Calculations on GeSnSSe (Amm2) (under an applied pressure of 6 GPa) with DFT (PBEsol) yield a N(E) within ~0.2 eV of E_F of 0.030 states/eV per atom.
With DFT (PBEsol), we obtain for SrPd₂As₂ (strontium palladium arsenide) (I4/mmm) ((001) plane strained biaxially by +1%) (remark: doubtful: the k-mesh, or the interpolation on it, may be too coarse) a N(E) within ~0.2 eV of E_F of 0.387 states/eV per atom.
Calculations on intermetallic ScAgCdAl (F4̄3m) with DFT (PBEsol) yield a N(E) within ~0.2 eV of E_F of 0.380 states/eV per atom and an average Fermi velocity of 6.380 10⁵ m/s.
Calculations on NaLiBa₆N₂ (sodium lithium barium nitride) (P6̄m2) (biaxially strained by +3% in the (0001) plane, cell otherwise fixed) with RPBE yield a N(E) within ~0.2 eV of E_F of 0.685 states/eV per atom, a strain energy of 8.876 meV atom⁻¹ and a half-trace of the in-plane stress tensor (compression negative) of 1.075 GPa.
With DFT (PBE), we obtain for niobium (Im3̄m) ((001) plane strained biaxially by -0.75%) a N(E) within ~0.2 eV of E_F of 1.524 states/eV per atom, an average Fermi velocity of 5.564 10⁵ m/s, a strain energy of 1.630 meV atom⁻¹ and a half-trace of the in-plane stress tensor (compression negative) of -1.818 GPa.
Calculations on Si₅C₄Ge (R3m) with rev-vdW-DF2 yield a N(E) within ~0.2 eV of E_F of 0.219 states/eV per atom.
Calculations on ScTiO3 (R-3c) (on the lattice of ScYO3) with DFT (PBE) yield a N(E) within ~0.2 eV of E_F of 0.775 states/eV per atom, a DOS spin polarization near E_F of 100 % and a largest single-site spin moment (m_max) of 0.883 μ_B.
Calculations on orthorhombic nickel germanide (Pnma) ((001) plane strained biaxially by -1%) with DFT (PBE) yield a N(E) within ~0.2 eV of E_F of 0.310 states/eV per atom and a half-trace of the in-plane stress tensor (compression negative) of -2.426 GPa.
With optB88-vdW, we obtain for L12 Co₃Ta (Pm3̄m) ((110) plane strained biaxially by +0.75%) a N(E) within ~0.2 eV of E_F of 1.046 states/eV per atom, an average Fermi velocity of 2.467 10⁵ m/s, a strain energy of 1.635 meV atom⁻¹ and a half-trace of the in-plane stress tensor (compression negative) of 2.961 GPa.
Calculations on CdSiSbCl (P3m1) with DFT-LDA yield a N(E) within ~0.2 eV of E_F of 0.504 states/eV per atom.
With r2SCAN+SOC, we obtain for a 2D form of TiSTe (uniaxial strain of +3% parallel to the shortest primitive vector, no Poisson relaxation) (remark: doubtful) a N(E) within ~0.2 eV of E_F of 0.226 states/eV per atom.
With DFT (PBE), we obtain for C11b niobium disilicide (biaxially strained by +1% in the (001) plane, cell otherwise fixed) a N(E) within ~0.2 eV of E_F of 0.325 states/eV per atom, an average Fermi velocity of 6.593 10⁵ m/s, a strain energy of 3.343 meV atom⁻¹ and a half-trace of the in-plane stress tensor (compression negative) of 3.673 GPa.
With WC, we obtain for HfWSi₂ (hafnium tungsten silicide) (Pmmm) (under an applied pressure of 3 GPa) a N(E) within ~0.2 eV of E_F of 0.532 states/eV per atom and an average Fermi velocity of 5.424 10⁵ m/s.
With DFT (PBE), we obtain for a sheet of ReMoS4 (+0.8% uniaxial strain in its plane, at right angles to a shortest lattice vector) a N(E) within ~0.2 eV of E_F of 0.490 states/eV per atom.
With r2SCAN meta-GGA, we obtain for TaW₂N₃ (tantalum tungsten nitride) (R32) ((0001) plane strained biaxially by +2%) a N(E) within ~0.2 eV of E_F of 0.463 states/eV per atom, a strain energy of 16.96 meV atom⁻¹ and a half-trace of the in-plane stress tensor (compression negative) of 12.63 GPa.
Calculations on intermetallic Ni₂AuSn (P4/mmm) ((001) plane strained biaxially by +2.4%) with r2SCAN meta-GGA yield a N(E) within ~0.2 eV of E_F of 0.480 states/eV per atom, an average Fermi velocity of 4.447 10⁵ m/s, a strain energy of 4.760 meV atom⁻¹ and a half-trace of the in-plane stress tensor (compression negative) of 1.950 GPa.